Computed values

formula	case	method	remark	result
aqueous complexation reaction [Fe(H2O)6]3+ + C2H3N3 = [Fe(C2H3N3)(H2O)5]3+ + H2O	ligand, in any protonation state: 1,2,3-triazole	r2SCAN-D4/SMD//B3LYP-D4 with no outer waters	the same calculation in ωB97M-V/SMD missed its lab check; the method's mean absolute error on like measurements is 8.8 log units	common logarithm of the equilibrium binding constant at 25 °C 1.3
indium zinc oxide (amorphous, 1 In per 5 Zn)	O atom (bonded to 1 In and 3 Zn; to 1 In and 4 Zn without the defect; 1.92 Å from the defect) at an O vacancy (charge +2; the missing O was bonded to 4 Zn; nearest metals Zn at 1.9 Å, Zn at 2.0 Å, Zn at 2.1 Å, Zn at 2.5 Å and Zn at 2.9 Å)	r2SCAN	such values missed their lab check; a learned potential made the glass; the sign means little, as η is near 1	¹⁷O quadrupolar coupling constant C_Q -1.66 MHz; asymmetry parameter η of the electric field gradient tensor 0.93
fluorinated rutile SnO2(110), with 9.3 F per nm²	reaction Sn* + F* + Hacac(g) → Sn(acac)* + HF(g) at a top Sn atom (originally bonded to 5 O and 1 F), 1.29 nm² cell	r2SCAN+rVV10	not checked against measurements; sensitive to the slab's thickness	reaction energy ΔE for taking up the ligand 0.04 eV
cubic boron nitride	point defect C_i	DD-RSH-CAM	a lower state may be missing; this method missed its lab check	E(+/2+) - E_VBM 1.52 eV; E_CBM - E(+/2+) 5.03 eV; E(0/+) - E_VBM 2.94 eV; E_CBM - E(0/+) 3.60 eV; E(−/0) - E_VBM 4.61 eV; E_CBM - E(−/0) 1.94 eV